Computed values

| crystal | symmetry | method | result |
|---|---|---|---|
| beta-FeMoO4 | C2/m | r2SCAN+U | average atomic basin volume of iron from Bader analysis 9.6 Å3; average atomic basin volume of molybdenum from Bader analysis 10.9 Å3; average atomic basin volume of oxygen from Bader analysis 15.4 Å3 |
| intermetallic CeFe2Al8 | Pbam, No. 55 | r²SCAN | average Bader charge of Ce 1.19 e; average Bader charge of Fe -4.11 e; average Bader charge of Al 0.88 e |